First-principles data

[r²SCAN0] Zn4MgTe3Se2 (P1, #1) (remark: doubtful: it includes the strain energy of another functional's geometry): energy of mixing from MgZn4Se5 and MgZn4Te5 in the I-4 structure = 21.63 meV/atom